First-principles data

PBE0-D3(BJ) on r2SCAN+rVV10 geometries gives the reaction Si-O + HF → Si-F + H-O of one molecule with one Si-O bond in porous organosilicate glass (SiCOH) with two methyl groups to three Si (modelled as Si27C18O45H54) (at one 1.62 Å bond picked as typical, with the attacked Si bonded to 3 O and 1 C, and the leaving O to 2 Si at an angle of 139° to the bond) (remark: the glass is a bond-switching model) a calculated gamma-point energy gap of the simulation cell before exposure to the molecule of 7.77 eV, a calculated zone-center band gap of the supercell with the intact molecule next to the reaction site of 7.71 eV and a calculated cell bandgap at the Γ point after the reaction of 7.64 eV.
DD-r2SCAN predicts that Bi replacing Si (BiSi) in alpha-quartz silicon(IV) oxide [P3_221] (total spin moment of 1 μB in the 0 charge state and 0 μB in the -1 charge state) has a total mass-weighted distortion ΔQ (0/-1) of 14.98 amu^½ Å and a largest single-atom relaxation between charge states 0 and -1 of 1.69 Å.
harmonic transition-state theory on r2SCAN+rVV10//rev-vdW-DF2 predicts that the reaction Cu(Me-amd)* → Cu(CH3NC(CH3)NCH2)* + H* on Cu(111) (Me-amd: N,N'-dimethylacetamidinate) (remark: the same calculation in rev-vdW-DF2 missed its lab check on barriers) has a log10 k_fwd (s⁻¹) at 200 °C of 4.3, a log10 k_fwd (s⁻¹) at 300 °C of 5.9, a log10 k_fwd (s⁻¹) at 400 °C of 7.0, a log10 of the reverse rate constant in s⁻¹ at 300 °C, per site at unit coverages of 8.2 and a log10 of the reaction probability per gas-surface collision at 300 °C of 0.0.
r2SCAN ΔSCF on r2SCAN+rVV10 geometries predicts that a surface Ti atom (bonded to H and 7 Si, and to C and Al of the adsorbate; 0.1 Å above the adsorbate-free surface's top heavy atom) beside intact adsorbed AlMe2(OiPr) on TiSi2(001) (Strukturbericht C54, clean surface) (adsorbate coverage of 0.64 per nm²) (remark: its lab check passed, but had no case like this; the thin slab distorts; the surface is metastable, as it has a lower form; a bond of the surface opens) has a ΔEB(Ti 2p3/2) relative to the substrate line of 0.55 eV, an initial-state component of the Ti 2p3/2 binding energy shift with respect to the substrate line of 0.87 eV and a final-state component of the Ti 2p3/2 CLS (referenced to the substrate line) of -0.32 eV.
r2SCAN+rVV10 predicts that Si-doped m-Hf0.5Zr0.5O2 (P21/c), 6.25 cat% Si (in-plane lattice fixed to the polar phase's (111) plane at +1% biaxial strain, most stable orientation of this phase, one Hf15Zr15Si2O64 special quasirandom structure) (remark: the monoclinic phase is strongly distorted) has a mass per unit volume of 7.559 g/cm^3 and an effective frequency of the polar phonons of 275 cm⁻¹.
DFT-r2SCAN gives a Ga atom (with a share of the trapped electrons; neighbours O at 1.84, 1.85 and 1.92 Å; nearest metal Ga at 2.51 Å; 1.55 Å from the defect) at an O vacancy (charge 0; the missing O was bonded to 1 In and 3 Ga; nearest metals Ga at 1.4 Å, Ga at 1.5 Å, Ga at 2.4 Å, In at 2.4 Å and Ga at 3.2 Å) in amorphous 1:3:2 indium-gallium-zinc oxide (remark: a learned potential made the glass) a change in atomic-sphere s occupancy Δns (same atom, with the defect minus without) of 0.07.
DFT-r2SCAN predicts that an O atom (bonded to 2 Ga and 1 Zn; 3.49 Å from the defect) at an O vacancy (charge 0; the missing O was bonded to 3 In and 1 Ga; nearest metals In at 1.5 Å, In at 2.1 Å, In at 2.4 Å, Ga at 2.8 Å and In at 3.7 Å) in amorphous InGaZnO4 generated with a cooling rate of 270 K/ps (remark: such values missed their lab check; a learned potential made the glass) has a ¹⁷O quadrupole coupling constant (C_Q) of 3.74 MHz and an EFG asymmetry parameter η of 0.73.
TASK on r2SCAN geometries predicts that Ge (Fd-3m) doped with 1.85 at.% substitutional Bi (8.1×10²⁰ cm⁻³) (periodic neutral impurities, r2SCAN lattice of the undoped host, spin-orbit coupling neglected, conduction band minimum taken at the L point) (remark: not checked against measurements) has a conduction band energy at the Γ point with respect to the CBM in the pristine host of -0.077 eV and a CBM-referenced energy of the pristine host's conduction valley at 0.81 of the Γ→X path of 0.439 eV.